H-covered GaN(000-1), neutral C atom on N's site, H on three top atoms in four, 1.05 nm² cell | RPBE//r2SCAN+rVV10 (remark: r2SCAN+rVV10 missed its lab check; the polar slab has an unscreened field) | segregation energy from the fifth atomic layer to the top atomic layer (a covered site) (negative if favourable) -0.28 eV | segregation energy from the fifth atomic layer to the top atomic layer (a threefold site) (negative if favourable) -0.42 eV | segregation energy, E(atomic layer 3) − E(atomic layer 5) -0.15 eV
In-Ga-O in the amorphous phase (In:Ga at. ratio 1:1), In atom (neighbours O at 2.10, 2.19, 2.23, 2.27, 2.31, 2.49 and 2.62 Å; nearest metal Ga at 3.13 Å; 4.01 Å from the defect) at an O vacancy (charge +1; the missing O was bonded to 2 In and 1 Ga; nearest metals Ga at 2.0 Å, In at 2.1 Å, In at 2.2 Å, Ga at 3.7 Å and In at 3.7 Å) | LAK on r2SCAN geometries (remark: a learned potential made the glass; this form is never the stable one in HSE06) | site-projected s spin magnetisation (PAW sphere) 0.003 electrons | p contribution to the atom's net spin in its projector augmented-wave (PAW) sphere 0.000 electrons | d component of the site-projected spin magnetisation (PAW sphere) 0.000 electrons
bare (110) face of RuAl, S atom (in FS; bonded to F, and to 2 Ru of the surface) of reacted SF4 (split into FS (on Ru), F (on Al) and 2 × F (on Al and Ru)), adsorbed at an areal density of 1.00/nm² | r2SCAN ΔSCF on r2SCAN+rVV10 geometries (remark: not checked against measurements; other products may be lower) | XPS chemical shift of S 2p3/2 vs. S bonded to 4 F in SF4(g) (adsorbate-free surface work function added) -9.66 eV | sulfur 2p3/2 chemical shift (initial-state part, relative to sulfur bonded to 4 F in SF4 vapour, after adding the work function of the surface without adsorbates) -4.92 eV | relaxation contribution to the S 2p3/2 chemical shift relative to S bonded to 4 F in the free SF4 molecule, after addition of the adsorbate-free substrate's work function -4.74 eV
bare Mo(110), C atom (in C4H4S; bonded to H, C and S, and to Mo of the surface) of reacted thiophene (rearranged), coverage 0.89 per nm² | RPBE ΔSCF on r2SCAN+rVV10 geometries (remark: not checked against measurements; other products may be lower) | core-level C 1s binding-energy shift (relative to C bonded to H, C and S in gaseous thiophene, after adding the adsorbate-free surface's work function) -2.17 eV
1L-NbOBr2 in the NbOI2-type phase, εxx = εyy = +1%, geometry optimized from a polar structure | r2SCAN (remark: not checked against measurements) | valence band edge referenced to the upper vacuum level -5.919 eV | conduction band edge with respect to the vacuum level above the slab -4.748 eV
wurtzite Al0.67Sc0.33N with B on 12.5% of the cation sites, stress-free, one quasi-random Al26Sc16B6N48 cell | LDA (remark: the same calculation in r2SCAN+rVV10 missed its lab check) | ε∞ (E ⊥ c) 5.67 | electronic dielectric constant along [0001] 5.86
gas-phase dissociative ionization e⁻ + InMe3(NMe3) → InMe2(NMe3)⁺ + CH3 + 2 e⁻ | r2SCAN-D4//ωB97X-D3(BJ) (remark: not checked against measurements) | 0 K thermochemical limit for the reaction 7.55 eV
gaseous WFCl3⁻, quartet, anion of: trichlorofluorotungsten | ωB97X-D3(BJ) | Hirshfeld atomic charge of W 0.30 e | Hirshfeld atomic charge of F -0.30 e | Hirshfeld (stockholder) charge of each Cl atom -0.34 e | Hirshfeld atomic spin population of tungsten 2.65 | Hirshfeld atomic spin population of fluorine 0.08 | integrated spin density on each Cl atom (Hirshfeld partitioning) 0.10